Relaxed structures from a DFT study of interstitial H near the interface of Al2O3 on Si(001)

They can include metastable forms and reference structures, such as a clean host or a free molecule. Learned potentials proposed many of the starting structures, and made any amorphous part.

A periodic cell (Al54H5O93Si104, net moment 1 μB), relaxed in r2SCAN:
256
Lattice="10.8885 0 0 0 10.8885 0 0.0498 0.3116 31.9149" pbc="T T T"
O 1.445 4.23 0.046
O 4.03 7.081 0.115
Si 0.236 5.288 0.536
Si 5.106 5.912 0.54
Si 6.003 10.421 0.496
Si 8.366 2.576 0.553
Si 7.733 8.752 0.645
Si 10.696 0.438 0.683
Si 2.559 3.177 0.707
Si 3.039 8.243 0.725
Si 6.867 1.326 1.846
Si 1.383 6.949 1.822
Si 9.563 4.157 1.884
Si 6.803 6.963 1.851
Si 9.495 9.687 1.884
Si 1.428 1.539 1.971
Si 4.106 4.327 1.989
Si 4.312 9.668 2.007
Si 2.84 0.141 3.245
Si 5.515 2.824 3.163
Si 8.203 5.577 3.176
Si 0.032 8.302 3.184
Si 10.892 2.844 3.335
Si 2.709 5.643 3.323
Si 8.207 0.123 3.355
Si 5.54 8.256 3.385
Si 4.157 1.52 4.612
Si 6.858 4.198 4.559
Si 9.559 6.941 4.577
Si 1.419 9.656 4.566
Si 9.567 1.483 4.697
Si 1.385 4.23 4.659
Si 4.108 6.941 4.688
Si 6.884 9.626 4.719
Si 0.074 0.105 5.982
Si 5.492 0.139 6.005
Si 2.772 2.854 5.984
Si 8.194 2.87 5.997
Si 5.494 5.54 5.966
Si 0.022 5.594 5.989
Si 2.75 8.316 5.998
Si 8.246 8.264 6.03
Si 4.138 4.201 7.344
Si 1.419 1.475 7.354
Si 6.854 1.497 7.374
Si 9.563 4.222 7.36
Si 1.402 6.942 7.36
Si 6.851 6.898 7.356
Si 9.613 9.642 7.361
Si 4.117 9.66 7.362
Si 2.76 0.112 8.732
Si 8.242 0.12 8.708
Si 0.038 2.835 8.706
Si 5.481 2.855 8.72
Si 2.781 5.563 8.699
Si 8.212 5.564 8.736
Si 0.06 8.295 8.735
Si 5.487 8.28 8.705
Si 4.13 1.475 10.062
Si 9.58 1.475 10.11
Si 1.411 4.198 10.052
Si 6.857 4.196 10.091
Si 4.139 6.91 10.085
Si 9.574 6.949 10.08
Si 1.399 9.645 10.119
Si 6.878 9.635 10.057
Si 5.54 0.143 11.384
Si 2.743 2.804 11.401
Si 0.05 5.572 11.394
Si 2.76 8.253 11.439
Si 8.184 2.821 11.461
Si 5.541 5.583 11.454
Si 8.221 8.292 11.458
Si 0.036 10.996 11.498
Si 4.168 4.134 12.691
Si 9.553 4.241 12.738
Si 4.193 9.644 12.676
Si 1.407 1.481 12.841
Si 1.376 6.897 12.809
Si 6.847 1.445 12.866
Si 6.918 6.93 12.868
Si 9.523 9.654 12.884
Si 2.804 5.45 13.993
Si 2.876 10.957 14.05
Si 10.847 2.881 14.09
Si 5.546 8.392 14.095
Si 5.455 2.824 14.161
Si 8.287 5.54 14.227
Si 10.869 8.232 14.188
Si 8.163 11.014 14.32
Si 4.192 6.878 15.202
Si 1.45 4.133 15.386
Si 1.451 9.642 15.355
Si 6.857 4.144 15.516
Si 4.11 1.438 15.551
Si 9.516 1.616 15.603
Si 9.584 6.898 15.72
Si 6.76 9.65 15.737
Si 0.51 0.556 16.453
Si 2.636 8.006 16.458
Si 2.185 2.234 16.573
Si 5.701 5.822 16.62
Si 0.51 5.746 16.759
Si 5.591 0.429 17.09
Si 7.949 2.716 17.059
Si 7.943 8.056 17.051
O 1.591 6.96 17.185
O 6.776 6.881 17.368
O 6.954 1.371 17.544
H 4.583 8.264 17.622
H 4.866 5.274 17.709
O 3.674 8.602 17.73
H 0.288 0.188 17.907
O 2.249 2.296 18.245
O 0.423 4.989 18.214
O 8.482 8.727 18.42
O 8.226 3.372 18.487
O 5.145 0.354 18.727
Al 1.107 3.556 19.233
Al 1.675 0.763 19.265
O 1.864 9.842 19.336
Al 7.012 0.903 19.417
O 5.284 7.739 19.542
O 8.762 0.615 19.621
O 2.52 4.644 19.558
Al 3.453 8.539 19.556
O 0.375 1.966 19.662
Al 1.146 5.985 19.741
O 5.446 4.736 19.813
O 7.863 5.687 19.83
Al 6.188 6.274 19.892
Al 8.628 9.645 19.94
Al 7.535 3.838 20.136
O 10.671 7.162 20.091
O 2.207 7.417 20.052
O 6.532 2.302 20.324
O 6.864 10.181 20.329
Al 0.843 8.698 20.395
Al 4.479 0.273 20.456
O 2.897 1.055 20.526
Al 9.824 1.632 20.612
Al 3.921 4.444 20.553
O 0.32 4.605 20.578
Al 9.072 6.663 20.68
O 10.242 9.672 20.712
O 4.247 9.48 20.813
Al 5.949 8.719 20.994
O 9.035 3.158 21.132
O 8.119 8.168 21.092
O 4.139 3.058 21.619
O 6.058 6.745 21.683
O 5.218 0.774 21.985
O 10.592 0.952 22.039
O 6.911 4.096 22.037
O 3.403 5.513 21.973
Al 2.833 1.915 22.074
Al 5.844 2.532 22.091
Al 10.422 4.467 22.126
O 1.374 9.205 22.111
O 9.064 5.708 22.199
O 1.546 3.111 22.404
Al 10.646 10.06 22.499
Al 4.644 6.505 22.697
O 6.229 9.171 22.759
O 7.368 1.703 22.917
Al 8.331 3.145 22.945
Al 8.198 8.482 22.892
Al 6.676 10.962 22.931
Al 2.173 4.666 22.958
O 0.714 5.633 23.027
Al 7.234 5.599 23.083
O 9.998 8.328 23.149
O 8.373 10.255 23.237
O 2.18 0.88 23.326
O 3.982 7.988 23.262
O 10.074 3.199 23.417
Al 2.433 8.8 23.419
Al 0.439 1.838 23.493
O 5.497 5.599 23.916
Al 10.909 7.019 23.938
O 7.655 7.168 23.941
O 5.296 2.769 23.972
O 10.77 10.83 24.235
O 7.959 4.373 24.288
Al 4.989 9.201 24.286
O 3 4.176 24.416
O 5.749 10.853 24.526
O 1.465 7.867 24.573
Al 4.76 4.256 24.692
O 3.212 9.776 24.738
Al 9.153 10.511 24.833
Al 2.145 0.467 25.088
Al 5.083 1.456 25.094
O 1.047 2.089 25.276
O 10.255 6.174 25.342
Al 8.877 5.074 25.584
Al 7.406 7.694 25.643
O 5.715 8.296 25.643
O 3.449 1.605 25.688
O 8.557 9.068 25.678
Al 2.323 3.192 25.84
O 8.566 0.631 26.18
Al 2.009 8.464 26.198
O 7.724 6.108 26.435
O 1.44 10.247 26.438
O 4.506 4.382 26.472
O 1.853 4.936 26.537
O 5.886 2.049 26.564
O 9.877 4.237 26.804
O 3.476 7.459 26.759
Al 0.285 5.763 26.907
Al 3.39 5.726 27.059
Al 7.364 1.394 27.176
O 0.804 7.539 27.173
Al 8.233 9.774 27.35
Al 5.193 8.127 27.416
O 2.748 2.919 27.728
Al 4.735 2.894 27.676
O 7.265 8.302 27.661
Al 0.417 10.875 27.755
O 9.94 9.738 27.946
Al 9.683 2.997 27.998
O 7.971 2.667 28.18
Al 7.624 6.601 28.166
O 7.058 10.905 28.207
O 10.624 1.535 28.337
O 5.668 6.566 28.269
O 4.691 9.447 28.371
O 9.446 6.898 28.523
Al 10.646 8.149 28.474
O 0.523 5.241 28.674
O 4.442 1.375 28.77
O 3.324 5.301 28.841
Al 2.713 1.562 28.944
Al 1.915 4.212 28.878
O 1.813 10.957 28.935
O 5.61 3.801 28.951
Al 5.462 10.772 29.119
O 7.97 5.24 29.294
Al 5.008 5.422 29.42
Al 7.29 3.654 29.536
Al 9.823 5.424 29.622
O 9.916 3.53 29.686
O 1.653 2.708 29.887
O 0.573 8.605 29.87
Al 10.858 2.089 30.189
Al 1.418 9.954 30.379
O 5.708 10.92 30.84
O 0.408 0.44 31.033
O 5.532 5.558 31.038
O 7.541 3.166 31.155
O 10.307 6.022 31.171
H 8.199 8.682 31.174
H 3.418 2.859 31.54
O 2.626 9.606 31.508
O 9.788 1.986 31.882

A periodic cell (Al54H5O93Si104, net moment 1 μB), relaxed in r2SCAN:
256
Lattice="10.8885 0 0 0 10.8885 0 0.0498 0.3116 31.9149" pbc="T T T"
O 1.45 4.255 0.03
O 4.037 7.106 0.098
Si 8.37 2.585 0.542
Si 0.235 5.303 0.518
Si 5.105 5.931 0.521
Si 6.006 10.436 0.487
Si 7.738 8.771 0.627
Si 10.695 0.444 0.672
Si 2.564 3.199 0.679
Si 3.043 8.267 0.702
Si 6.866 1.346 1.832
Si 1.382 6.973 1.791
Si 6.805 6.983 1.826
Si 1.433 1.559 1.941
Si 9.565 4.173 1.865
Si 9.493 9.704 1.872
Si 4.103 4.352 1.969
Si 4.312 9.688 1.99
Si 5.516 2.853 3.135
Si 8.206 5.601 3.148
Si 2.843 0.169 3.219
Si 0.037 8.325 3.159
Si 8.207 0.147 3.335
Si 0.01 2.865 3.308
Si 2.707 5.673 3.296
Si 5.545 8.278 3.36
Si 6.856 4.23 4.528
Si 9.559 6.971 4.544
Si 1.419 9.687 4.535
Si 4.157 1.555 4.58
Si 1.383 4.261 4.626
Si 9.568 1.512 4.667
Si 4.106 6.971 4.658
Si 6.882 9.655 4.691
Si 2.773 2.892 5.95
Si 5.493 5.575 5.934
Si 0.074 0.138 5.95
Si 5.492 0.177 5.968
Si 8.195 2.905 5.962
Si 0.022 5.628 5.955
Si 8.25 8.298 5.998
Si 2.751 8.353 5.966
Si 1.417 1.515 7.311
Si 6.853 1.534 7.334
Si 4.134 4.243 7.309
Si 9.56 4.262 7.32
Si 6.848 6.94 7.315
Si 1.398 6.981 7.32
Si 4.117 9.707 7.319
Si 9.611 9.681 7.326
Si 2.759 0.158 8.692
Si 8.24 0.162 8.675
Si 0.038 2.879 8.666
Si 5.481 2.897 8.683
Si 2.779 5.611 8.665
Si 8.209 5.607 8.695
Si 0.059 8.337 8.7
Si 5.491 8.335 8.663
Si 4.126 1.523 10.019
Si 1.405 4.245 10.01
Si 6.85 4.246 10.044
Si 4.135 6.978 10.031
Si 9.567 6.993 10.036
Si 6.876 9.685 10.026
Si 9.579 1.524 10.063
Si 1.401 9.691 10.071
Si 5.529 0.195 11.36
Si 2.745 2.86 11.373
Si 8.184 2.876 11.422
Si 0.044 5.624 11.361
Si 5.531 5.651 11.401
Si 2.769 8.319 11.412
Si 8.221 8.336 11.437
Si 0.036 0.153 11.456
Si 4.16 4.223 12.635
Si 9.543 4.3 12.701
Si 4.187 9.709 12.669
Si 1.411 1.518 12.795
Si 6.838 1.516 12.816
Si 1.378 6.955 12.761
Si 6.894 6.978 12.834
Si 9.535 9.704 12.84
Si 2.806 5.526 13.992
Si 2.89 0.147 14.085
Si 5.455 2.948 14.112
Si 10.834 2.928 14.058
Si 5.536 8.445 14.111
Si 8.263 5.58 14.225
Si 10.9 8.3 14.178
Si 8.153 0.156 14.263
Si 4.156 6.956 15.224
Si 1.439 4.176 15.344
Si 1.491 9.673 15.386
Si 4.178 1.574 15.501
Si 9.492 1.645 15.526
Si 6.842 4.193 15.542
Si 9.574 6.962 15.659
Si 6.735 9.771 15.697
Si 0.478 0.6 16.407
Si 2.191 2.276 16.56
Si 5.686 5.913 16.647
Si 2.66 8.051 16.636
Si 0.461 5.76 16.753
Si 7.942 8.154 17.013
H 4.101 10.357 17.048
Si 5.333 0.323 17.127
Si 7.897 2.648 17.081
O 1.503 6.977 17.118
O 6.824 6.956 17.255
O 6.94 1.331 17.527
H 0.162 0.319 17.836
H 4.903 5.372 17.773
O 3.587 8.409 17.868
O 2.2 2.333 18.224
O 0.403 4.993 18.194
O 8.507 8.775 18.383
O 8.286 3.336 18.47
O 5.198 0.475 18.848
Al 1.049 3.603 19.247
Al 1.617 0.821 19.282
O 1.513 9.99 19.268
Al 6.985 0.893 19.385
Al 3.733 8.188 19.546
O 8.771 0.611 19.607
O 2.483 4.654 19.6
O 0.344 2.024 19.679
O 5.453 7.588 19.669
O 5.393 4.695 19.831
Al 1.145 6.026 19.776
O 7.924 5.589 19.875
Al 8.643 9.649 19.931
Al 6.265 6.121 20.097
O 10.676 7.195 20.078
O 2.23 7.436 20.09
Al 7.669 3.751 20.156
O 6.917 10.159 20.332
O 6.616 2.297 20.351
Al 0.854 8.766 20.365
Al 4.42 0.204 20.456
O 2.858 1.023 20.541
Al 9.83 1.58 20.633
Al 3.891 4.407 20.584
O 0.256 4.661 20.571
Al 9.122 6.612 20.718
O 4.283 9.387 20.726
O 10.172 9.622 20.804
Al 6.041 8.725 20.98
O 8.081 8.09 21.093
O 9.095 3.12 21.185
O 4.127 3.011 21.633
O 6.135 6.565 21.841
O 5.233 0.719 21.952
O 3.421 5.477 22.022
O 10.615 0.92 22.053
Al 2.786 1.908 22.069
Al 5.859 2.488 22.071
O 6.941 4.042 22.081
O 1.379 9.214 22.122
Al 10.449 4.401 22.155
O 9.099 5.673 22.251
O 1.507 3.125 22.376
Al 10.638 10.026 22.523
Al 4.665 6.444 22.782
O 6.225 9.119 22.753
O 7.376 1.654 22.94
Al 8.211 8.426 22.893
Al 6.677 10.919 22.918
Al 8.329 3.105 22.997
Al 2.179 4.638 22.99
O 0.727 5.596 23.057
Al 7.227 5.559 23.122
O 10.003 8.293 23.18
O 3.988 7.946 23.271
O 8.36 10.199 23.257
O 2.165 0.902 23.356
Al 2.434 8.756 23.41
Al 0.41 1.779 23.542
O 10.071 3.152 23.479
Al 10.907 6.979 23.946
O 5.293 2.719 23.976
O 5.488 5.562 24.034
O 7.672 7.135 23.977
O 7.954 4.335 24.335
Al 4.989 9.166 24.282
O 10.745 10.818 24.256
O 2.99 4.109 24.441
O 5.75 10.811 24.519
O 1.47 7.83 24.578
Al 4.753 4.186 24.724
O 3.212 9.754 24.717
Al 9.131 10.477 24.845
Al 2.163 0.434 25.1
Al 5.086 1.409 25.095
O 1.039 2.038 25.33
O 10.261 6.153 25.364
Al 8.876 5.062 25.604
O 3.458 1.564 25.716
Al 7.405 7.673 25.656
O 5.716 8.28 25.656
O 8.558 9.041 25.716
Al 2.316 3.147 25.867
O 8.568 0.605 26.198
Al 2.003 8.428 26.201
O 1.444 10.208 26.437
O 4.494 4.331 26.501
O 7.729 6.096 26.46
O 5.882 2.01 26.571
O 1.853 4.905 26.566
O 9.879 4.227 26.823
O 3.473 7.431 26.763
Al 0.287 5.742 26.919
Al 3.398 5.697 27.068
Al 7.362 1.368 27.181
O 0.804 7.517 27.191
Al 5.188 8.106 27.422
Al 8.234 9.749 27.376
O 2.734 2.886 27.742
Al 4.729 2.855 27.682
O 7.25 8.29 27.698
Al 0.411 10.864 27.731
Al 9.676 2.977 27.995
O 9.945 9.722 27.971
O 7.966 2.649 28.178
Al 7.617 6.591 28.181
O 7.056 10.887 28.224
O 10.619 1.519 28.336
O 5.656 6.537 28.266
O 4.68 9.421 28.384
O 9.437 6.891 28.543
Al 10.65 8.13 28.493
O 0.518 5.23 28.692
O 4.43 1.348 28.78
Al 1.908 4.193 28.868
O 3.319 5.275 28.852
O 1.796 10.937 28.928
Al 2.702 1.537 28.953
O 5.603 3.768 28.963
Al 5.455 10.75 29.117
O 7.96 5.224 29.301
Al 5.005 5.393 29.416
Al 7.286 3.635 29.528
Al 9.813 5.409 29.618
O 9.905 3.513 29.686
O 1.647 2.691 29.9
O 0.573 8.568 29.902
Al 10.852 2.073 30.173
Al 1.403 9.94 30.369
O 5.706 10.92 30.837
O 0.39 0.427 31.026
O 5.53 5.558 31.033
O 7.532 3.16 31.153
O 10.283 6.02 31.17
H 8.207 8.708 31.157
H 3.436 2.891 31.519
O 2.63 9.637 31.495
O 9.786 1.989 31.882

A periodic cell (Al54H5O93Si104, charge +1), relaxed in r2SCAN:
256
Lattice="10.8885 0 0 0 10.8885 0 0.0498 0.3116 31.9149" pbc="T T T"
O 1.456 4.239 0.031
O 4.034 7.083 0.11
Si 8.369 2.577 0.548
Si 0.242 5.292 0.525
Si 5.11 5.915 0.535
Si 6.007 10.424 0.487
Si 7.737 8.753 0.632
Si 10.697 0.436 0.678
Si 2.565 3.181 0.692
Si 3.044 8.246 0.715
Si 6.869 1.328 1.838
Si 1.387 6.952 1.81
Si 6.809 6.966 1.84
Si 9.57 4.158 1.873
Si 9.496 9.686 1.875
Si 1.433 1.542 1.956
Si 4.109 4.33 1.98
Si 4.316 9.671 1.997
Si 5.517 2.826 3.149
Si 2.844 0.144 3.23
Si 8.208 5.579 3.16
Si 0.034 8.303 3.171
Si 8.209 0.123 3.343
Si 0.009 2.845 3.321
Si 2.711 5.646 3.31
Si 5.545 8.259 3.371
Si 6.861 4.201 4.54
Si 1.421 9.659 4.547
Si 4.159 1.523 4.597
Si 1.388 4.232 4.643
Si 9.562 6.943 4.561
Si 9.57 1.484 4.68
Si 4.111 6.944 4.671
Si 6.886 9.629 4.705
Si 5.496 5.543 5.946
Si 0.076 0.107 5.963
Si 5.493 0.142 5.987
Si 2.775 2.857 5.966
Si 8.196 2.873 5.976
Si 0.024 5.596 5.971
Si 2.751 8.319 5.978
Si 8.249 8.266 6.013
Si 1.42 1.477 7.331
Si 4.14 4.205 7.323
Si 9.564 4.224 7.338
Si 1.404 6.945 7.339
Si 6.851 6.9 7.335
Si 9.615 9.645 7.341
Si 4.118 9.663 7.341
Si 6.856 1.5 7.352
Si 2.761 0.115 8.709
Si 8.243 0.122 8.686
Si 0.038 2.837 8.683
Si 5.484 2.86 8.699
Si 2.783 5.567 8.677
Si 8.212 5.565 8.713
Si 0.061 8.297 8.713
Si 5.488 8.283 8.683
Si 4.131 1.48 10.036
Si 1.411 4.201 10.026
Si 6.877 9.64 10.034
Si 9.58 1.478 10.086
Si 6.857 4.2 10.07
Si 4.14 6.914 10.063
Si 9.574 6.948 10.055
Si 1.4 9.647 10.095
Si 5.537 0.147 11.365
Si 2.746 2.811 11.38
Si 8.187 2.825 11.443
Si 0.047 5.57 11.374
Si 5.54 5.585 11.437
Si 2.763 8.259 11.421
Si 8.22 8.293 11.437
Si 0.033 10.995 11.478
Si 4.167 4.139 12.677
Si 9.557 4.239 12.726
Si 4.193 9.651 12.664
Si 6.847 1.449 12.844
Si 1.408 1.482 12.813
Si 1.376 6.897 12.783
Si 6.917 6.933 12.85
Si 9.523 9.652 12.863
Si 2.802 5.453 13.991
Si 10.848 2.879 14.092
Si 5.545 8.399 14.095
Si 2.877 10.961 14.053
Si 5.456 2.832 14.153
Si 8.288 5.54 14.224
Si 10.866 8.229 14.181
Si 8.163 11.008 14.304
Si 4.184 6.886 15.199
Si 1.446 4.14 15.388
Si 1.441 9.649 15.351
Si 6.852 4.149 15.516
Si 4.112 1.449 15.551
Si 9.513 1.604 15.595
Si 9.584 6.9 15.716
Si 6.763 9.658 15.735
Si 0.499 0.554 16.474
Si 2.638 8.019 16.479
Si 2.189 2.244 16.6
Si 5.693 5.827 16.63
Si 0.504 5.744 16.774
Si 5.583 0.434 17.112
Si 7.946 2.718 17.072
Si 7.949 8.068 17.053
O 1.585 6.964 17.167
O 6.777 6.897 17.331
O 6.95 1.373 17.544
H 4.865 5.288 17.728
H 4.585 8.242 17.669
O 3.677 8.597 17.744
H 0.289 0.19 17.922
O 0.427 4.984 18.22
O 2.248 2.287 18.262
O 8.49 8.734 18.416
O 8.227 3.382 18.49
O 5.124 0.361 18.73
Al 1.675 0.764 19.311
Al 1.095 3.559 19.267
O 1.863 9.848 19.339
Al 7.015 0.907 19.436
O 5.288 7.742 19.533
O 8.763 0.619 19.624
O 2.509 4.642 19.577
Al 3.454 8.539 19.575
O 0.367 1.965 19.665
O 5.426 4.744 19.816
O 7.852 5.693 19.836
Al 1.14 5.986 19.769
Al 6.176 6.274 19.924
Al 8.626 9.645 19.948
O 10.665 7.164 20.098
O 2.201 7.42 20.052
Al 7.54 3.842 20.156
O 6.528 2.311 20.325
O 6.859 10.178 20.312
Al 0.838 8.701 20.408
Al 4.479 0.275 20.477
O 2.898 1.06 20.552
Al 9.82 1.632 20.628
Al 3.913 4.449 20.574
O 0.298 4.609 20.584
Al 9.067 6.662 20.695
O 10.241 9.677 20.714
O 4.251 9.48 20.823
Al 5.955 8.718 21.005
O 9.03 3.155 21.138
O 8.114 8.173 21.097
O 4.14 3.062 21.632
O 6.042 6.764 21.691
O 5.23 0.776 21.992
O 10.602 0.953 22.041
O 6.91 4.104 22.042
O 3.397 5.523 21.985
Al 2.829 1.932 22.097
Al 5.845 2.537 22.107
Al 10.429 4.471 22.149
O 1.373 9.212 22.116
O 9.061 5.704 22.207
O 1.54 3.129 22.402
Al 10.64 10.063 22.51
Al 4.638 6.513 22.716
O 6.236 9.18 22.765
O 7.372 1.709 22.919
Al 8.195 8.488 22.904
Al 6.682 10.969 22.95
Al 8.333 3.149 22.957
Al 2.172 4.675 22.977
O 0.714 5.645 23.034
Al 7.235 5.598 23.106
O 9.997 8.33 23.149
O 8.382 10.264 23.235
O 2.177 0.894 23.34
O 3.98 7.999 23.27
O 10.074 3.197 23.425
Al 2.433 8.815 23.43
Al 0.435 1.831 23.513
O 5.497 5.598 23.922
O 7.652 7.171 23.948
O 5.299 2.771 23.979
Al 10.909 7.03 23.953
O 10.765 10.841 24.239
O 7.961 4.373 24.298
Al 4.988 9.21 24.298
O 3.004 4.169 24.42
O 5.757 10.859 24.538
O 1.464 7.881 24.582
Al 4.761 4.256 24.706
O 3.22 9.795 24.736
Al 9.151 10.521 24.841
Al 2.156 0.476 25.104
Al 5.087 1.46 25.108
O 1.048 2.092 25.289
O 10.252 6.179 25.349
Al 8.876 5.076 25.596
O 5.712 8.298 25.646
O 3.454 1.615 25.703
Al 7.403 7.698 25.654
O 8.551 9.076 25.676
Al 2.319 3.202 25.856
O 8.568 0.643 26.183
Al 2.004 8.464 26.215
O 7.718 6.107 26.438
O 1.441 10.248 26.44
O 4.5 4.385 26.481
O 1.85 4.948 26.527
O 5.89 2.059 26.57
O 9.879 4.239 26.81
O 3.472 7.462 26.764
Al 0.284 5.763 26.917
Al 3.382 5.729 27.069
Al 7.366 1.399 27.182
O 0.801 7.539 27.181
Al 5.187 8.128 27.42
Al 8.232 9.776 27.354
O 2.738 2.929 27.74
Al 4.731 2.896 27.682
O 7.267 8.301 27.658
Al 0.415 10.876 27.756
O 9.939 9.738 27.947
Al 9.685 2.999 28.003
O 7.973 2.671 28.186
Al 7.621 6.601 28.171
O 7.057 10.906 28.206
O 10.624 1.535 28.34
O 5.666 6.569 28.273
O 4.688 9.45 28.371
O 9.446 6.894 28.52
Al 10.641 8.149 28.482
O 0.526 5.239 28.68
O 4.438 1.377 28.768
Al 2.709 1.561 28.947
Al 1.915 4.213 28.909
O 3.32 5.305 28.851
O 1.811 10.955 28.934
O 5.607 3.803 28.955
Al 5.459 10.775 29.116
O 7.969 5.241 29.298
Al 5.008 5.424 29.421
Al 7.286 3.656 29.539
Al 9.821 5.423 29.622
O 9.919 3.531 29.692
O 1.654 2.701 29.903
O 0.569 8.601 29.879
Al 10.856 2.084 30.188
Al 1.417 9.952 30.376
O 5.709 10.925 30.835
O 0.404 0.435 31.031
O 5.539 5.556 31.038
O 7.538 3.167 31.157
O 10.305 6.028 31.17
H 8.205 8.682 31.163
H 3.435 2.868 31.532
O 2.631 9.612 31.503
O 9.787 1.983 31.883
